First-principles data

At the DD-RSH-CAM level, $\mathrm{Er_{Zr}}$ in HfZrO$_{4}$ (P2$_{1}$) (alloy with ordered site occupancies) shows a distance from the Er atom to its nearest neighbour, O (charge +1) of 2.20 Å, a displacement of the Er atom from the lattice site (charge +1) of 0.07 Å, a distance from the Er atom to its nearest neighbour, O (charge -1) of 2.16 Å and a displacement of the Er atom from the lattice site (charge -1) of 0.04 Å.
According to r²SCAN, $\mathrm{Er_{La}}$ in rhombohedral perovskite LaAlO$_{3}$ has a distance from the Er atom to its nearest neighbour, O (charge 0) of 2.37 Å and a displacement of the Er atom from the lattice site (charge 0) of 0.08 Å.